Computed values

Task: estimate the PBEsol result for a neutral Be antisite on the Se site in zinc-blende beryllium selenide (F-43m, no. 216) (54 atoms per supercell).
Answer: net spin moment of the cell 2 μB and largest spin moment on one atom 0.156 μB

Task: estimate the PBEsol result for a S substitutional on F in rutile manganese(II) fluoride (1 in every 16 substituted) (remark: doubtful).
Answer: net spin moment of the cell 0.334 μB and largest spin moment on one atom 4.532 μB

Task: estimate the rev-vdW-DF2 result for a P substitutional on S (site 3 of 7) in ordered SnS1.75Se0.25 (P3m1, no. 156) (1 in every 21 substituted).
Answer: net spin moment of the cell 1 μB and largest spin moment on one atom 0.228 μB

Task: estimate the PBEsol result for a N substitutional on O in nickel oxide (R-3m, no. 166) (1 in every 14 substituted).
Answer: net spin moment of the cell 0.930 μB and largest spin moment on one atom 1.236 μB